First-principles data

According to PBEsol, a vanadium-for-Al substitution in wurtzite aluminum nitride (neutral, 2 unpaired electrons) has a distance between V and its 3 nearest N neighbours of 1.95 Å, a spring constant along the V–N axis for each of the 3 nearest N atoms of 9.6 eV/Å², a V–N distance (4th nearest N atom) of 2.01 Å and a k_stretch(V–N) for the 4th nearest N of 6.9 eV/Å².